First-principles data

[r²SCAN] monoclinic HfO₂ (space group #14), Zr–vacancy complex (ZrHf–VO), O site in a shell of 4 Hf, mean radius 2.20 Å, charge states +1 and 0 with net moments of 1 μB and 0 μB respectively, the +1 state being metastable (remark: such values missed their lab check): lattice relaxation energy in charge state +1, starting from the relaxed structure of charge state 0 = 0.91 eV, Huang–Rhys factor S for relaxation in charge state +1 from the geometry of charge state 0 = 27, effective harmonic phonon energy of the q = +1 potential energy curve in the +1/0 configuration coordinate diagram = 27 meV, lattice relaxation energy in charge state 0, starting from the relaxed structure of charge state +1 = 0.91 eV, Huang–Rhys factor S for relaxation in charge state 0 from the geometry of charge state +1 = 26, effective harmonic phonon energy of the q = 0 potential energy curve in the +1/0 configuration coordinate diagram = 27 meV